Calculated properties

We ran r²SCAN + SOC on FeB-type TiB (remark: not checked against measurements) and found that its G/A (ballistic) across (001) is 0.556 ×10¹⁵ S/m², its G/A (ballistic) across (100) is 0.509 ×10¹⁵ S/m², its G/A (ballistic) across (010) is 1.02 ×10¹⁵ S/m², its G/A (ballistic) across (110) is 0.941 ×10¹⁵ S/m², its G/A (ballistic) across (101) is 0.532 ×10¹⁵ S/m² and its G/A (ballistic) across (011) is 0.896 ×10¹⁵ S/m². We ran r²SCAN+rVV10 on Mn/Cu(111) (single adatom, B step, triangular microfacet) and found that its closest Cu contact distance at the base of the step is 2.52 Å, its AIM atomic charge at the step's foot is 0.65 e and its magnitude of the Hirshfeld spin moment at the step's foot is 4.66 μB. When CH2OH* dissociation to CHOH* + H* on the TiN(100) surface exposing both N and Ti is calculated with harmonic transition-state theory on r²SCAN+rVV10//rev-vdW-DF2 (remark: the same calculation in rev-vdW-DF2 missed its lab check on barriers), the 200 °C forward rate constant, log10(k/s⁻¹) is -5.8, the 300 °C forward rate constant, log10(k/s⁻¹) is -2.6, the 400 °C forward rate constant, log10(k/s⁻¹) is -0.4 and the log10 of the reverse rate coefficient in s⁻¹ per surface site at 300 °C, for unit coverages of the reacting species is 7.1. We ran r2SCAN on Co(In) in bixbyite In2O3 (energetically preferred configuration in each charge state) (remark: not checked against measurements) and found that its (0/+) CTL above the VBM is 1.05 eV, its linear pressure coefficient of ε(+1/0) − E_VBM is 25 meV/GPa and its ∂(E_CBM − ε(+1/0))/∂P is 8 meV/GPa. When the reaction Rh(acac)(cod)* + H* → Rh(cod)* + Hacac* on Rh(111) (Hacac: acetylacetone (enol), acac: acetylacetonate, cod: 1,5-cyclooctadiene) is calculated with harmonic transition-state theory on r²SCAN+rVV10//rev-vdW-DF2 (remark: the same calculation in rev-vdW-DF2 missed its lab check on barriers; the path may rise further; a lower path, on which other bonds change too, may exist; only an estimate, as no saddle converged; the slab's lower magnetic state isn't used), the log10 of the forward rate coefficient in s⁻¹ per surface site at 200 °C, for unit coverages of the reactants is -4.0, the log10 of the forward rate coefficient in s⁻¹ per surface site at 300 °C, for unit coverages of the reactants is -0.7, the log10 of the forward rate coefficient in s⁻¹ per surface site at 400 °C, for unit coverages of the reactants is 1.7 and the log10 of the reverse rate coefficient in s⁻¹ per surface site at 300 °C, for unit coverages of the reacting species is 2.0. We ran r2SCAN on an In atom (bonded to 6 O; 3.95 Å from the defect) at an O vacancy (charge +2; the missing O was bonded to 2 In, 1 Ga and 1 Zn; nearest metals Zn at 2.2 Å, In at 2.5 Å, In at 2.6 Å, Ga at 3.0 Å and Ga at 3.3 Å) in low-density a-InGaZnO4 model with ρ = 5.53 g·cm⁻³ (remark: not checked against measurements; a learned potential made the glass; includes a lasting rearrangement of the glass; without the cell's charged background, about 0.2 eV higher per unit of positive charge; with the core hole its sign may differ) and found that its In 1s binding energy shift in the initial-state approximation, relative to the In mean in the pristine film is 0.45 eV and its initial-state In 1s core-level shift (CLS) from the same atom's binding energy in the pristine structure is 0.31 eV. When the band of the symmetric Si-N stretch of N bonded to Hf and two Si (mixed with the skeletal bend at Si bonded to Cl, Hf and three N; one mode per cell) at the reacting site after the step HfCl4 → HfCl3* + Cl* on Si3N4(0001) (β phase, clean surface) (cell area 1.5 nm²) is calculated with PBEsol (remark: such values missed their lab check in r2SCAN+rVV10; the product may have lower forms; less sure, as it couples to atoms that were held), the harmonic vibrational wavenumber ν̃ is 797 cm-1. We ran ωB97M-V/SMD//B3LYP-D4 on the aqueous cleavage of the In-O bond of In(OH)2(H2O)-OZn(OH)(H2O)2 (a cluster model of an oxide of In, Ga, Zn or Sn, such as IGZO or ITO) by H2O2 (keeping its O-O bond) (3 further explicit waters, etchant at 1 mol/L, a path on which the metal first binds the new group) (remark: this method missed its lab check; includes the metal's uptake of water; the metal may hold too few waters; forms with a further bridge, which can be much lower, were left out) and found that its electronic energy of the third intermediate relative to the separated reactants (with the bond whole and a new group other than water on the metal) is -46.4 kJ/mol, its relative electronic energy of TS4 (In–O bond breaking, separated reactants set to zero) is -31.7 kJ mol⁻¹ and its electronic energy of the post-reaction complex with respect to the separated reactants is -54.9 kJ mol⁻¹. When Sc(Si) in Si-I (charge 0, spin 1/2, about Cs symmetry, nucleus: Si with 4 Si at 2.35 to 2.36 Å, 7.19 Å from the atom with the most spin) is calculated with DD-PBE0 on HSE06 geometries (remark: sensitive to the k-mesh; the isotropic part lacks core polarization), the Si-29 contact hyperfine constant is -3.40 MHz and the A_dip(²⁹Si) (A∥ = A_iso + 2A_dip) is -1.26 MHz. When C(Si) in 4H-SiC (4H polytype, charge 0, C3v symmetry, local vibrational mode: the 2nd highest of 3, 2-fold degenerate, in a phonon gap) is calculated with HSE06 at r²SCAN's lattice (remark: its lab check passed, but had no case like this), the ω_harm is 725 cm-1. We ran r²SCAN+rVV10 on (cyclopentadienyl)tris(dimethylamido)hafnium adsorbed on a full inhibitor layer of 1,3-dimethylimidazol-2-ylidene (bound by IMe + H* → C5H9N2*; 0.7 per nm²) on amorphous SiO2 with 4.1 OH per 100 Å² of surface (1.45 nm² supercell) (remark: one patch of a glass that a learned potential made; the slab has a lower form) and found that its nearest-neighbor distance from the molecule's Hf to surface O is 2.39 Å, its precursor Hf height above the top non-hydrogen atom of the undisturbed layer is 1.0 Å and its net charge of the adsorbed molecule by Bader charge analysis is -0.02 e. We ran LAK on r²SCAN geometries on an In atom (bonded to 5 O; to 6 O without the defect; 2.71 Å from the defect) at an O vacancy holding two H (charge +2; as one H on metal and a hydroxyl; the missing O was bonded to 4 In and 1 Zn; nearest metals Zn at 2.0 Å, In at 2.3 Å, In at 2.6 Å, In at 2.7 Å and In at 2.8 Å) in amorphous In-Zn mixed oxide with a molar In-to-Zn ratio of 5:1 (remark: such values missed their lab check, which had only other elements; a learned potential made the glass; the sign means little, as η is near 1) and found that its ¹¹⁵In C_Q is -143 MHz. When a C5H5 adsorbate layer on IrAl(110) terminated by both Al and Ir (surface cell area 1.79 nm²) is calculated with r²SCAN+rVV10//rev-vdW-DF2 (remark: not checked against measurements; a forced packing, past saturation), the mean energy of formation per adsorbate from CH4(g) and H2(g) at 4.5 per nm² is 6.10 eV. We ran transition-state theory on r²SCAN+rVV10 on the reaction SiMe2(NMe2)2 → C6H17N2Si* + H* (by C-H scission; SiMe2(NMe2)2 = bis(dimethylamino)dimethylsilane) on Ru (0001), bare (1.01 nm² supercell, gas pressure 10 Pa) (remark: this method missed its lab check on sticking probabilities) and found that its activation energy of the reaction from the adsorbed state, from the local Arrhenius slope at 250 °C is 0.12 eV, its log₁₀ of the Arrhenius prefactor for the surface reaction starting from the adsorbed state, in s⁻¹, at 250 °C is 12.3, its log10 k_fwd (k_fwd in s⁻¹, adsorbed reactant) at 250 °C is 11.1, its log10 of the rate constant of the reverse reaction in s⁻¹ at 250 °C is 4.5 and its log10 γ (γ = reaction probability per collision) at 250 °C is 0.0. When an O atom (bonded to 2 In, 1 Ga and 1 Zn; 3.30 Å from the defect) at an O vacancy holding two H (charge +2; as one H on metal and a hydroxyl; the missing O was bonded to 4 In; nearest metals In at 2.1 Å, In at 2.3 Å, In at 2.6 Å, In at 2.6 Å and In at 3.3 Å) in a-InGaZnO (In:Ga:Zn = 4:2:3) is calculated with LAK on r²SCAN geometries (remark: such values missed their lab check; a learned potential made the glass), the ¹⁷O quadrupole coupling constant (C_Q) is -3.36 MHz. When one triplet O2 molecule in borophosphosilicate glass with three B and two P to 14 Si (modelled as Si28B6P4O75) (at one cell's lowest site, centred 2.84 Å from the nearest atom of the undisturbed glass, closest contact O to O 2.89 Å, at rest) is calculated with r²SCAN+rVV10 (remark: the glass is a bond-switching model; the search can miss sites where the gas takes an electron or reacts), the largest harmonic wavenumber of the guest species with the host immobilized is 1630 cm-1, the 2nd highest harmonic frequency from the guest-only partial Hessian is 130 cm-1, the 3rd highest guest harmonic frequency in the frozen-host approximation is 110 cm-1, the rigid-host harmonic frequency ω of guest mode 4 (in descending order of frequency) is 80 cm-1, the rigid-host harmonic frequency ω of guest mode 5 (in descending order of frequency) is 70 cm-1 and the rigid-host harmonic frequency ω of guest mode 6 (in descending order of frequency) is 50 cm-1.